| Compound | Symmetry | Theory | Result |
|---|---|---|---|
| monoclinic ordered CsCuTe₃.₅Se₀.₅ | P2₁, No. 4 | r2SCAN+rVV10 | D_calc 5.55 g/cm^3; E_hull (compound itself excluded from the hull) 17 meV per atom; E_coh 2.94 eV atom⁻¹ |
| monoclinic Ti₆NiN₇ | C2/m, No. 12 | r2SCAN | magnetic moment 0.00 μB per atom |
| triclinic ScPdZnF₇ | P1, No. 1 | r2SCAN | calculated energy gap 1.61 eV |
| tetragonal Al₄RhFe₃ | P4/mmm, No. 123 | r2SCAN | modulus of rigidity (G) 91 GPa; Young's modulus of elasticity 227 GPa |
| tetragonal BeCdO₂ | P4̄2₁m, No. 113 | r2SCAN | average volume per atom 10.3 A^3/atom |
| orthorhombic Mn₂Te₂Se | Cmcm, No. 63 | r2SCAN+rVV10 | heat of formation -0.42 eV atom⁻¹ |
| tetragonal MnGe₂(312) | I4/mcm, No. 140 | r2SCAN | γ_surf 1.01 J m-2 |
| wurtzite HgSe(213̄0) | - | r2SCAN | γ_surf 0.16 J m-2 |
| orthorhombic BiAu₇Cr | Amm2, No. 38 | r2SCAN | average volume per atom 19.0 A^3/atom |
| TaNi4CuZn2Al2 | R-3m | r2SCAN | average volume per atom 12.5 A^3/atom |
| orthorhombic PtCsFrSb₂ | Cmcm, No. 63 | r2SCAN+rVV10 | modulus of rigidity (G) 8 GPa; Young's modulus of elasticity 22 GPa |
| Na2HgZrO4 | P2/c | HSE06 | calculated minimum vertical gap between the valence and conduction bands 3.36 eV; D_calc 6.26 g/cm^3 |